Computed values

A surface Hf atom (bonded to 6 O, and to N of the adsorbate; 1.9 Å below the adsorbate-free surface's top heavy atom) beside intact adsorbed Hf(NEtMe)4 on hydroxylated monoclinic HfO2(-111) slab carrying 2.3 terminal OH groups, 2.3 bridging OH groups and 2.3 H2O molecules per square nanometer of surface (surface coverage 0.76 nm⁻²) was studied in r²SCAN ΔSCF on r²SCAN+rVV10 geometries (remark: its lab check passed, but had no case like this; its calibration, in a metal, may not carry over; at best metastable, as a reacted form is lower; a bond of the surface opens; less sure for a transition metal in a compound), where its Hf 4f7/2 binding energy (referenced to the vacuum level of the adsorbate-free surface, calibrated to one measured line) equals 20.96 eV.